DFT results

- AlAsO4 (aluminum arsenate) [P21], (100) slab, film thickness 8.9 Å: optPBE-vdW (remark: doubtful: it includes the strain energy of another functional's geometry) E_surf 1.8 J/m²
- Cu4ScLa (10-10) [P6/mmm], film thickness 3.7 Å: DFT (PBEsol) E_surf 1.6 J/m²
- AgCaSr (110) [C2/m], film thickness 12.1 Å: hybrid DFT (HSE06) (remark: doubtful: it includes the strain energy of another functional's geometry) E_surf 0.6 J/m²
- AuCu3-type Pb3U (111) [Pm-3m], film thickness 10.9 Å: DFT (PBEsol) (remark: not the ground state; doubtful) E_surf 0.6 J/m²
- YSr2S3 (11-20) [P-3m1], film thickness 8.1 Å: hybrid DFT (HSE06) (remark: doubtful: it includes the strain energy of another functional's geometry) E_surf 0.9 J/m²
- Fe4Mn (0001) [R-3m], film thickness 12.1 Å: WC (remark: doubtful: it includes the strain energy of another functional's geometry) E_surf 3.4 J/m²
- Ag4Sr (100) [I4/mmm], film thickness 4.3 Å: PET-OMAD-S (machine-learned potential) E_surf 0.8 J/m²
- Pd7Fe5 (100) [C2/m], film thickness 6.6 Å: DFT (LDA) (remark: doubtful: it includes the strain energy of another functional's geometry) E_surf 2.6 J/m²
- LaMg4Ba3 (110) [P4/mmm], film thickness 5.9 Å: DFT (PBEsol) E_surf 0.5 J/m²
- Ga4BP4Sb [R3m], (11-20) surface, 7.6 Å film: GAM (remark: doubtful: it includes the strain energy of another functional's geometry) E_surf 0.2 J/m²
- Hf2CSi (11-20) [P63/mmc], film thickness 8.1 Å: hybrid DFT (HSE06) (remark: doubtful: it includes the strain energy of another functional's geometry) E_surf 2.3 J/m²
- CuUSb2 (101) [P4/nmm], film thickness 7.8 Å: DFT (PBEsol) E_surf 1.1 J/m²
- AgCs3F4 (100) [Immm], film thickness 4.0 Å: SevenNet-0 (machine-learned potential) E_surf 0.1 J/m²
- CaTiF6 (calcium hexafluorotitanate) [C2/m], (100) slab, film thickness 4.1 Å: hybrid DFT (HSE06) E_surf 0.4 J/m²
- NiTi2O5 [Cmcm], (001) surface, 9.8 Å film: LDA+U (remark: doubtful: it includes the strain energy of another functional's geometry) E_surf 1.8 J/m²
- ZnAgPtSc (110) [F-43m], film thickness 4.5 Å: MACE-MPA-0 (machine-learned potential) E_surf 0.9 J/m²
- AuNb4 (001) [C2/m], film thickness 16.2 Å: DFT (r2SCAN) E_surf 2.2 J/m²
- V2Al2O7 (001) [C2/c], film thickness 9.7 Å: r2SCAN+D3(BJ)-ATM E_surf 1.4 J/m²
- Zn2Ag5Ba (010) [Immm], film thickness 3.8 Å: hybrid DFT (HSE06) (remark: doubtful: it includes the strain energy of another functional's geometry) E_surf 0.8 J/m²
- Al4CuCo2 (101) [I4/mmm], film thickness 11.0 Å: DFT (PBEsol) E_surf 1.9 J/m²
- TaNb4Ru5 [P4/m], (101) surface, 11.2 Å film: HISS (remark: doubtful: it includes the strain energy of another functional's geometry) E_surf 2.9 J/m²
- chalcopyrite CuBSe2 (110) [I-42d], film thickness 3.7 Å: r2SCAN+D3(BJ)-ATM E_surf 0.3 J/m²
- WYN3 (010) [C2/m], film thickness 7.1 Å: vdW-DF-cx (remark: doubtful: it includes the strain energy of another functional's geometry) E_surf 1.6 J/m²
- Li2BrI (110) [I-42d], film thickness 10.7 Å: DFT (PBEsol) E_surf 0.2 J/m²
- AlAuNiZr (10-10) [P-3m1], film thickness 11.0 Å: DFT (r2SCAN) E_surf 2.2 J/m²
- SnPb3MgS5 (11-20) [R3m], film thickness 8.1 Å: PET-MAD-S 1.6 (machine-learned potential) (remark: doubtful: the cells may differ in a second way, such as a distortion that only some of them made, so their differences needn't come from the stated change) E_surf 0.2 J/m²
- SnBa4P (101) [P4/mmm], film thickness 4.6 Å: r2SCAN+SOC (remark: doubtful: it includes the strain energy of another functional's geometry) E_surf 0.4 J/m²
- Ga2Ge2O7 [P21/c], (010) surface, 14.6 Å film: r2SCAN+D3(BJ)-ATM E_surf 1.2 J/m²
- YNiF5 [C2/c], (110) surface, 10.1 Å film: DFT (PBEsol) (remark: not the ground state) E_surf 0.7 J/m²
- Al3Ga2O8 (100) [C2/m], film thickness 13.5 Å: HSEsol (remark: doubtful: it includes the strain energy of another functional's geometry) E_surf 1.1 J/m²
- Au3RhHf2 (110) [P4mm], film thickness 9.8 Å: PET-OMat-S (machine-learned potential) E_surf 1.3 J/m²
- UAs2 (uranium diarsenide) [P4/nmm], (100) slab, film thickness 9.8 Å: DFT (LDA) (remark: doubtful: it includes the strain energy of another functional's geometry) E_surf 1.6 J/m²